First-principles data

Compound & Space group & Method & Result & experiment \\
\hline
Li2PtI4 & Cmcm, #63 & r²SCAN+D4 & formation energy -0.79 eV atom⁻¹ & - \\
SrGdAu2Ge2 & P-3m1, #164 & r2SCAN meta-GGA & site magnetic moment (max.) 7.10 μ_B; Js 0.00 T; spin polarization ratio at the Fermi energy (absolute value) 0.0 %; E(lowest non-FM order) − E(FM) -12 meV per magnetic atom & - \\
Li2BaTe2 & I4/mmm, #139 & HSEsol & magnetization M 0.00 Bohr magnetons per atom & - \\
Cs2ZrF6 & Fm-3m & GW (G0W0 from r²SCAN) & calculated electronic band gap 11.44 eV & - \\
Li5Ca3MnN6 & P31m, #157 & r2SCAN meta-GGA & cell volume per atom 11.7 A^3/atom & - \\
AuTeI & P21/c, #14 & HSE06 hybrid DFT & calculated smallest direct gap 1.47 eV & optical gap 0.9 eV (approximate value, spectral reflectance) \\
Y4AsP3 & R-3m & r2SCAN meta-GGA & ρ 4.65 g/cc; decomposition energy ΔEd (compound minus competing phases) 2 meV per atom; cohesive energy of the solid 5.54 eV atom⁻¹; DOS at the Fermi level 0.08 per eV per atom & - \\
Mn3Zn3SiAs2 & Amm2, #38 & r2SCAN meta-GGA & formation energy -0.06 eV atom⁻¹ & - \\
MgAl2O(BO3)2 & R-3c, #167 & r2SCAN meta-GGA & ε∞ (r2SCAN) 2.42 & - \\
Ti2W2N3 & R-3m & r2SCAN meta-GGA & incompressibility 330 GPa & - \\
Ni2F5 & P-1, #2 & r²SCAN+U & formation energy -1.98 eV atom⁻¹ & - \\
SrZnV2O7 & P21/c, #14 & r2SCAN meta-GGA & calculated electronic band gap 3.20 eV & - \\